Computed values

DFT-r2SCAN predicts that cesium tetrafluoromanganate(II) (space group I4/mmm, #139) has an elastic stiffness coefficient c44 of 9.00 GPa, a largest single-site spin moment (m_max) of 4.616 μB, a Hill-averaged Poisson ratio of 0.324, a longitudinal wave speed cL in a polycrystal of 3.561 km/s, a shear sound speed (polycrystalline) of 1.816 km/s and a Debye temperature from elastic wave velocities of 224.4 K. HSEsol predicts that Mn2HfSb2 (space group I4/mmm, #139) has a volume of 20.2 A^3/atom. DFT-HSE06 predicts that wolframite-type scandium tantalate (space group P2/c, #13) (under uniaxial strain of +1.2% in the [010] direction) has a calculated lowest direct bandgap of 5.771 eV. MS2 predicts that BiAlBa2O6 (space group I4/mmm, #139) (cell parameters taken from Sr2AlBiO6) has a calculated band gap Eg of 0.81 eV. DFT-HSE06 gives ordered Al1.5Ga0.5Se3 (space group Cm, #8) (biaxially strained by +3% in the (001) plane, cell otherwise fixed) a calculated lowest direct bandgap of 3.032 eV, a harmonic mean of the directional hole effective masses of 0.658 mₑ, a strain energy of 9.973 meV per atom and an avg. in-plane stress (+ = tension) of 1.888 GPa. DFT-r2SCAN gives Pt4Fe5 (space group I4/mmm, #139) (alternating spin-up and spin-down (001) planes) a density of electronic states g(E) within roughly 0.4 eV on either side of the Fermi level of 0.733 states/eV per atom and a largest single-site spin moment (m_max) of 3.141 μB. MACE-MPA-0 (machine-learned potential) gives Zr7Mg (space group Immm, #71) a bulk modulus B of 80 GPa. DFT-PBEsol gives KScIn2Br6 (space group R3) (R3 order with 70% unlike pairs) a ΔEf of -1.40 eV/atom. DFT-r2SCAN predicts that Au2Li7 (space group P-31m, #162) has a bulk modulus B of 28 GPa. SG4 gives Pb3Al2La2Ge (space group P3m1, #156) (under uniaxial strain of +0.8% in the [11-20] direction) a density of electronic states g(E) within roughly 0.2 eV on either side of the Fermi level of 0.544 states/eV per atom. HSE06+BSE gives MgBa2F6 (space group I4/mmm, #139) a binding energy of the first direct exciton of 1.216 eV, a lowest bright exciton energy of 8.133 eV and a n(589 nm) with excitonic effects of 1.604. DFT-PBEsol gives rock-salt scandium nitride (biaxially strained by +1.5% in the (110) plane, cell otherwise fixed) a density of electronic states g(E) within roughly 0.2 eV on either side of the Fermi level of 0.027 states/eV per atom, a strain energy of 8.101 meV per atom and an avg. in-plane stress (+ = tension) of 7.538 GPa.